Calculated properties

According to HSE06 ΔSCF, an added Al atom (bonded to 4 O at 1.83 to 1.96 Å and 1 Si at 2.53 Å; 1.5 Å into the orthorhombic Hf0.5Zr0.5O2 from the interface) at an O vacancy with 2 Al in place of Hf and Zr beside it (charge -2; 1.0 Å into the orthorhombic Hf0.5Zr0.5O2 from the interface) in a stack of Hf0.5Zr0.5O2 (orthorhombic, (100) orientation) on SiO2 (amorphous) (remark: atoms' shifts narrowly missed their lab check; one small model of the interface; the alloy is an ordered stand-in) has a core-level Al 2p binding energy (from the valence band maximum of orthorhombic Hf0.5Zr0.5O2, calibrated to one measured line) of 70.65 eV.